Computed values

According to r²SCAN + Landauer transport, Ag at the Σ7 (111) twist grain boundary in fcc Cu (sitting substitutionally on Cu positions, solute excess counted as 0.86 solute atoms per nm²) (remark: this method missed its lab check on pure metals' clean boundaries; the solute changed the boundary's structure; may not be converged) has a specific resistance added to the clean boundary's of 0.002 fΩ m², a specific resistance of 0.105 fΩ m², a mean electron reflection probability of 10.5 % and a Landauer conductance per area of 0.9981 ×10¹⁵ S/m².

According to r²SCAN+rVV10, one K atom on a free-standing trigonal-prismatic (1H) MoTe2 monolayer missing one Te atom from its upper face (adatom arriving from the upper side, at its relaxed position) (remark: this method missed its lab check) has a height above the sheet's mid-plane of 3.30 Å.

At the r²SCAN+rVV10 level, a full inhibitor layer of benzaldehyde (bound by benzaldehyde + H* → C7H7O*) on amorphous SiO2 surface with an OH density of 4.1 nm⁻² (3.4 molecules per nm² in a 1.45 nm² surface cell) (remark: one patch of a glass that a learned potential made; the slab has a lower form; this layer may not form) shows a highest occupied level of the slab (relative to vacuum) of -5.74 eV and a lowest unoccupied level of the slab (relative to vacuum) of -1.31 eV.

At the r²SCAN-D4//ωB97X-D3(BJ) level, the gas-phase dissociative electron attachment e⁻ + SiMe2(OEt) → SiMe(OEt) + CH3⁻ (remark: not checked against measurements) shows a thermochemical threshold energy at 0 K of 2.42 eV.

According to LAK on r²SCAN geometries, a Ga atom (bonded to 4 O; 3.67 Å from the defect) at an O vacancy holding two H (charge 0; as two H on metals; the missing O was bonded to 2 Ga and 2 Zn; nearest metals Ga at 1.8 Å, Zn at 2.1 Å, Ga at 2.7 Å, Zn at 2.7 Å and Zn at 3.6 Å) in low-density non-crystalline InGaZnO4 (mass density 5.24 g/cm³) (remark: such values missed their lab check; a learned potential made the glass; includes a lasting rearrangement of the glass) has a quadrupole coupling C_Q of ⁷¹Ga of -9.2 MHz.

At the r²SCAN+rVV10 on rev-vdW-DF2 geometries level, an ordered monolayer of the thiol C6H6S (R-SH → RS* + ½ H2, R = phenyl) on clean molybdenum (110) surface (remark: not checked against measurements; a small difference, which magnifies errors) shows a reaction energy per added molecule (on going from 3.58 to 4.09 per nm², negative if favourable) of -2.4 eV and a reaction energy per added molecule (on going from 4.09 to 4.77 per nm², negative if favourable) of -3.1 eV.

At the optB88-vdW//rev-vdW-DF2 level, the reaction Ru(dmpd)2* → Ru(dmpd)* + dmpd* on Ru(0001) (dmpd: 2,4-dimethylpentadienyl) (remark: this method puts whole depositions too far uphill) shows a reaction energy (each species adsorbed separately) of -3.02 eV.

At the r²SCAN-D4//PBE0-D3(BJ) level, the gas-phase reaction CH3CH2OH → CH2OH + CH3 (remark: not checked against measurements) shows a reaction enthalpy at 298 K of 329.2 kJ/mol.

At the r²SCAN+rVV10 with HSE06 band edges level, S-site Si in molybdenite (MoS2) (P63/mmc, No. 194) (dopant-favourable growth limit, (Δμ_Si, Δμ_S) = (-0.59, -1.33) eV with respect to the elements) (remark: not checked against measurements) shows a formation energy with Fermi level at valence band top (charge -1) of 3.21 eV, a formation energy with Fermi level at valence band top (charge -2) of 4.34 eV and a formation energy with Fermi level in mid gap of 2.47 eV.

According to transition-state theory on optB88-vdW//r²SCAN+rVV10, butanethiol adsorbed on Co(0001)-(1×1)-H with H in fcc sites (A = 0.84 nm² per cell) (remark: not checked against measurements) has a Arrhenius activation energy of molecular desorption (250 °C) of 0.58 eV, a log10 of the rate constant of molecular desorption in s⁻¹ (150 °C) of 9.7, a log10 of the rate constant of molecular desorption in s⁻¹ (250 °C) of 11.1, a log10 of the rate constant of molecular desorption in s⁻¹ (350 °C) of 11.9 and a log10 of the rate constant of molecular desorption in s⁻¹ (450 °C) of 12.6.

At the r²SCAN+rVV10 level, the reaction Si-O + NH3 → Si-NH2 + H-O of one molecule with one Si-O bond in porous OSG low-k dielectric (SiCOH) with Si:CH3 = 3:2 (represented by Si27C18O45H54) (initial adsorbate-free structure, one representative bond, r = 1.63 Å, attacked atom Si (neighbors O ×4), leaving atom O (neighbors Si ×2, bond angle 137°)) (remark: the glass is a bond-switching model) shows a Bader charge of the attacked Si of 3.27 e and a Bader charge of the leaving O of -1.64 e.

According to CCSD(T)//ωB97X-D3(BJ), the gas-phase dissociative ionization e⁻ + PH(CF3) → P(CF3)⁺ (rearranged) + H + 2 e⁻ (remark: not checked against measurements) has a thermochemical threshold energy at 0 K of 11.56 eV.

According to r²SCAN, F on C's site next to P on Si's site in 4H-SiC (P63mc) (4H polytype, charge 0, on the Si site with 4 C at 1.89 to 1.90 Å and the C site with 4 Si at 1.89 Å) has a Bader charge of C (one atom 2.3 Å from the defect's centre) of -2.43 e, a Bader charge of Si (one atom 2.3 Å from the defect's centre) of 2.25 e, a Bader charge of Si (one atom 2.5 Å from the defect's centre, the lower in value of 2 sorts there) of 1.90 e, a Bader charge of Si (one atom 2.5 Å from the defect's centre, the higher in value of 2 sorts there) of 2.86 e, a Bader charge of C (one atom 2.5 Å from the defect's centre) of -2.46 e and a Bader charge of C (one atom 2.8 Å from the defect's centre) of -2.47 e.

According to one-shot HSE06 on r²SCAN+rVV10 orbitals and geometries, a free-standing (100) film of 6 cation layers cut from polar orthorhombic (Pca21) HfO2 (polar axis c, with 3 H2O taken up on each face per 25 Å² cell) (remark: the same calculation in r2SCAN+rVV10 missed its lab check) has a surface energy (mean of both faces, relative to the crystal and free H2O at 0 K) of -0.33 J/m² and an energy change from the bare film (per H2O taken up, negative if favorable) of -0.976 eV.

According to RPBE, Sb at a substitutional site in Ir (remark: the same calculation in PBEsol missed its lab check) has an isotropic principal value of the elastic dipole (positive if it expands the crystal) of 11.4 eV.

According to r²SCAN+rVV10, the etch step (*Si)2Si(OH)2 + H2O2(g) → (*Si)Si(OH)3 + *Si(OH) (H2O2 breaking the Si-Si back bond; once the site has reacted with 1 H2O) on Si(100)-(2×1) slab fully H-capped at the dimers, one H per dimer atom (surface area of 1.18 nm² per cell) has a length of the new Si-O bond in the product (shorter of two) of 1.65 Å and a length of the new Si-O bond in the product (longer of two) of 1.69 Å.